compound; space group; theory; E_form [eV/atom]; expt.
Cs₂EuMg₂Te₄; Ima2; PBE; -1.13; -
P₄S₁₃; P1; PBE+D3; -0.05; -
CaRuGe; Pnma; r²SCAN; -0.48; -
OsAl₃; P4₂/mnm; PBE; -0.40; -
NaLa₂TaO₆; R3; r²SCAN+rVV10; -3.36; -
CuFeCl6; P2/c; r²SCAN+rVV10; -0.84; -
In2TiBr6; P4/mnc; r²SCAN; -1.11; -
MgMnBrCl₃; Cc; r²SCAN+U+rVV10; -1.76; -
TiMnCo₃Sn₂; R3m; r²SCAN; -0.20; -
calcite CaCO₃; -; r²SCAN; -2.43; formation enthalpy = -1206.9 kJ/mol, or -2.5017 eV/atom (limestone (calcite), 298.15 K)
ZnZrTe; P-3m1; r²SCAN+rVV10; -0.62; -
antiperovskite Fe₃CuN; -; r²SCAN; 0.00; -
Ca7Y2O10; P-1; r²SCAN; -3.33; -
YNbO₄; Ima2; r²SCAN+U; -3.49; -
TlCo₂RuO₆; P312; r²SCAN; -1.15; -
Li2MgSi; F-43m; PBE; -0.24; -
Rb2PtAs2; Pnma; r²SCAN; -0.62; -
ThRhSb; F-43m; r²SCAN; -1.18; -
BiBO₂F₂; P2₁; HSE06; -2.28; -
NaMnVO₄; R-3; r²SCAN+U; -2.30; -
Lu₅YO₉; Cm; r²SCAN; -3.82; -
Cs₃KO; P6₃/mmc; r²SCAN; -0.69; -
EuPdAl₂; Cmcm; r²SCAN; -0.70; -
MgCo₂Ni₂Ga₃; P4/mmm; r²SCAN; -0.23; -